Simulation summary

compound  symmetry  system  functional  result
hexagonal LuAgSi  P-62m  -  HSE06 with spin–orbit coupling  thermopower S (undoped, a direction, 300 K) -5 μV/K; thermopower S (undoped, a direction, 600 K) 2 μV/K; thermopower S (undoped, a direction, 900 K) 16 μV/K; undoped thermopower at 300 K with ∇T along c -24 μV/K; undoped thermopower at 600 K with ∇T along c -31 μV/K; undoped thermopower at 900 K with ∇T along c -27 μV/K
monoclinic ScP5  P2_1/m  -  r²SCAN  wavenumber of the most intense infrared band 253 cm-1; integrated molar absorption coefficient of the strongest IR band 212 km/mol; sum of infrared (IR) band intensities 794 km/mol; highest polar LO phonon frequency 488 cm-1
tetragonal FeSn2  I4/mcm  -  GGA-PBEsol  electrical resistivity along the a axis at 300 K 32 uOhm cm; resistivity parallel to c at 300 K 42 uOhm cm
orthorhombic As  Cmce  -  HSE06 with spin–orbit coupling  undoped electrical conductivity over relaxation time along the c axis at 300 K 0.0069 ×10¹⁸ per Ω m s; undoped electrical conductivity over relaxation time along the c axis at 600 K 0.23 ×10¹⁸ per Ω m s; undoped electrical conductivity over relaxation time along the c axis at 900 K 1.0 ×10¹⁸ per Ω m s
tetragonal Rh3P2  P-4m2  -  r²SCAN  linear strain along a (%) per 1% increase in volume 0.44; percentage lattice strain Δc/c at 1% volume dilatation 0.12
cubic LiZnSb  F-43m  holes  HSE06 with spin–orbit coupling  Seebeck coefficient α for a doping density of 1e+18/cm³ at 300 K 379 μV/K; Seebeck coefficient α for a doping density of 1e+19/cm³ at 300 K 192 μV/K; Seebeck coefficient α for a doping density of 1e+20/cm³ at 300 K 65 μV/K
HgCd2O3  R-3m  -  HSE06 with spin–orbit coupling  intrinsic carrier concentration at 900 K 2.8e+16 per cm³
RbMnBr3  P63cm  -  r²SCAN+U+rVV10  P_s 0.6 μC/cm²; ferroelectric switching barrier (upper bound) 0.1 meV/atom; polar double-well depth (upper bound) 0.1 meV/atom; energy difference ΔE (non-polar reference minus polar structure) 0.1 meV/atom